DFT results

With ωB97M-V without VV10//ωB97X-D3(BJ), we obtain for gaseous Ca(O2CH) (name: (formato)calcium) a permanent dipole moment of 0.83 D.
Calculations on a Cl atom (bonded to Si of the surface; one of 3 alike) of reacted InCl3 (split into In (on Ni) and 3 × Cl (on Si)) on bare, unpassivated NiSi(010) (space group No. 62, Pnma setting, b shortest) (θ = 0.89 nm⁻²) with RPBE ΔSCF on r2SCAN+rVV10 geometries (remark: not checked against measurements; the thin slab distorts; the surface is metastable, as it has a lower form; other products may be lower) yield a Cl 2p3/2 binding energy shift relative to Cl bonded to In in gas-phase InCl₃ (work function of the adsorbate-free surface added) of -2.44 eV.
With r2SCAN + transition-state theory with a kT/h prefactor, we obtain for a C dangling bond (backed by three Si) near the interface of SiO2 on the polar faces of 4H-SiC (0.8 Å into the 4H-SiC from interface 2, the C face, (000-1), of 4H-SiC against SiO2, total charge 0, reaction: C-H → bare C + H on a nearby anion) (remark: one path at one site in one model; the same calculation in HSE06 missed its lab check) a log10 of the ZPE-corrected forward rate constant in s⁻¹ at 125 °C of -21.7, a log10 of the ZPE-corrected forward rate constant in s⁻¹ at 400 °C of -7.3, a decadic logarithm of the ZPVE-corrected rate constant of the reverse reaction in s⁻¹ at 125 °C of 7.5 and a decadic logarithm of the ZPVE-corrected rate constant of the reverse reaction in s⁻¹ at 400 °C of 10.0.
With r2SCAN+rVV10, we obtain for GaN (wurtzite), Zn content 8.33% and Zr content 8.33% of cation sites ((0001)-oriented film at -2% biaxial strain, single Ga₄₀Zn₄Zr₄N₄₈ special quasirandom structure) (remark: not checked against measurements) an a-axis lattice parameter of 3.159 angstrom and a c lattice parameter of 5.261 angstrom.
With r2SCAN+rVV10, we obtain for trisilylamine adsorbed on Si0.5Ge0.5(100), with OH on each dimer's Si and H on its Ge, on alternate sides of the row (coverage 0.82 per nm², intact) (remark: not checked against measurements; one random arrangement of the alloy) a binding energy to the surface (negative if bound) of -0.62 eV.
Calculations on the reaction O-H* + Ru(EtCp)2 → O-Ru(EtCp)* + EtCpH (Ru(EtCp)2 = bis(ethylcyclopentadienyl)ruthenium) at a full inhibitor layer of butanethiol (bound by BuSH + OH* → C4H9S* + H2O; 3.0 per nm²) on m-ZrO₂(1̄11) hydroxylated with 4.5 bridging OH nm⁻² (1.33 nm² supercell, gas pressure 10 Pa) with transition-state theory on rev-vdW-DF2//r2SCAN+rVV10 (remark: not checked against measurements; from a constrained structure, not a true saddle; other bonds change too; with estimated vibrations) yield a common logarithm of the net per-site reaction rate in s⁻¹ at 150 °C, competition from other reactions ignored of -36.1, a common logarithm of the net per-site reaction rate in s⁻¹ at 250 °C, competition from other reactions ignored of -29.6 and a common logarithm of the net per-site reaction rate in s⁻¹ at 350 °C, competition from other reactions ignored of -25.1.
With LAK on r2SCAN geometries, we obtain for an O atom (bonded to 4 In at 2.10 to 2.18 Å) in amorphous mixed oxide of indium, gallium and zinc in the atomic proportions 2:2:1 (quenched sample no. 5, free of defects) (remark: such values missed their lab check; a learned potential made the glass) an electric quadrupole coupling constant C_Q of the O-17 nucleus of 3.31 MHz.
With r2SCAN+rVV10//rev-vdW-DF2, we obtain for CH₂CCHCCH(a) → CHCCHCCH(a) + H(a) on IrAl(110)-Al/Ir (remark: the same calculation in rev-vdW-DF2 missed its lab check) an energy barrier for the surface reaction from the adsorbed initial state of 0.47 eV and a TS energy vs. gas-phase reactant of -3.61 eV.
With r2SCAN ΔSCF on r2SCAN+rVV10 geometries, we obtain for a surface Mo atom (bonded to 2 O and 10 Mo, and to N of the adsorbate; 1.1 Å below the adsorbate-free surface's top heavy atom) beside intact adsorbed Hf(NMe2)4 on Mo(110)-(2×1) with 0.5 ML of O in threefold hollow sites (θ = 0.89 nm⁻²) (remark: its lab check passed, but had no case like this; partly dissociated, with a bond stretched by over 18%; at best metastable, as a reacted form is lower) a Mo 3d5/2 binding energy (referenced to the Fermi level, calibrated to one measured line) of 228.36 eV, a Mo 3d5/2 chemical shift referenced to the substrate's own Mo 3d5/2 line of 0.47 eV, a Mo 3d5/2 initial-state shift vs. the substrate line of 0.51 eV and a screening component of the substrate-referenced molybdenum 3d5/2 binding-energy shift of -0.04 eV.
Calculations on a defect pair of a native O interstitial and a native O interstitial in beta-gallium(III) oxide (charge -2, Ci symmetry, atom: one of the defect's two O, with 1 O and 2 Ga as neighbours) with r2SCAN yield a largest eigenvalue of the on-site force-constant matrix (all other atoms held fixed) of 38.5 eV/Å², a middle eigenvalue of the on-site force-constant matrix with all other atoms held fixed of 22.5 eV/Å² and a smallest eigenvalue of the on-site force-constant matrix with all other atoms held fixed of 4.44 eV/Å².
With transition-state theory on PBE0-D3(BJ) on r2SCAN+rVV10 geometries, we obtain for one CO molecule in amorphous SiO2 with one OH group to six Si (modelled as Si36O75H6) (remark: not checked against measurements; the glass is a bond-switching model; uncertain by an order of magnitude or more; a real film may be far more permeable; in some cells one of the path's saddles is unconfirmed, so the barrier may be too low, or what the saddle joins is unconfirmed, or the top is approximate, as no saddle converged) a base-10 logarithm of the dilute-gas permeability P in mol/(m s Pa) at 25 °C, median across 5 cells of -26.7, a base-10 logarithm of the dilute-gas permeability P in mol/(m s Pa) at 200 °C, median across 5 cells of -22.3 and a base-10 logarithm of the dilute-gas permeability P in mol/(m s Pa) at 400 °C, median across 5 cells of -20.0.
With r2SCAN, we obtain for a defect pair of substitutional Cl on the O site and substitutional C on the Al site in alpha-aluminum oxide (charge +2, C1 symmetry, atom: the defect's C, with 3 O as neighbours) a highest single-atom vibrational wavenumber with all other atoms frozen of 1282 cm-1, a single-atom vibrational frequency along the axis of intermediate stiffness with all other atoms frozen of 1254 cm-1 and a ν̃_E (softest axis, all other atoms fixed) of 717 cm-1.
Calculations on wurtzite GaN alloyed with B at 8.33% of the cation sites ((0001)-oriented film at +1% biaxial strain, single Ga₄₄B₄N₄₈ special quasirandom structure) with LDA (remark: not checked against measurements) yield a kt² of 1.7 %.
With r2SCAN + T-matrix and Boltzmann transport, we obtain for a C interstitial in diamond cubic silicon (neutral, defect concentration 1 × 10²⁰ cm⁻³) (remark: this method missed its lab check; rough, as its electronic state depends on the k-points; rough, as an atom is too loosely held to be harmonic) a relative decrease in lattice thermal conductivity κ_L at 300 K of 59 % and an added lattice thermal resistivity Δ(1/κ_L) at 300 K of 8.6 m K/kW.
Calculations on the reaction HfCl4 → HfCl3* + Cl* at a full inhibitor layer of 3-hexyne (bound by hexyne + H* → C6H11*; 2.5 per nm²) on amorphous HfO2 with 6.7 OH per nm² (1.19 nm² cell) with HSE06-D3(BJ)//r2SCAN+rVV10 (remark: not checked against measurements; includes a rearrangement of the surface; one patch of a glass that a learned potential made) yield an E(adsorbed products) − E(separated reactants) of -1.35 eV.
Calculations on an O atom (neighbours Ga at 1.86 Å (which has 4 O), Zn at 1.99 Å (4 O), In at 2.13 Å (5 O); 1.7 Å from the defect) at an O vacancy (charge +2; the missing O was bonded to 1 In, 1 Ga and 1 Zn; nearest metals Zn at 2.0 Å, In at 2.3 Å, Ga at 2.9 Å, Zn at 3.2 Å and Ga at 3.3 Å) in amorphous InGaZnO4 of low density (4.75 g/cm³) with r2SCAN with half a core hole (remark: such values missed their lab check; a learned potential made the glass) yield an O K-edge absorption onset shift relative to the same atom without the defect of 0.08 eV and a centre-of-gravity shift of the O K-edge absorption spectrum with respect to the same atom in the defect-free cell of -0.08 eV.